## L10 CuAu (#123)
r²SCAN results
remark: has imaginary modes; without LO-TO splitting
highest phonon wavenumber at q = 0 (without LO–TO splitting): 193 cm^-1

## gallium titanium oxide (Ga2Ti7O6) (#12)
r²SCAN results
remark: without LO-TO splitting
highest phonon wavenumber at q = 0 (without LO–TO splitting): 690 cm^-1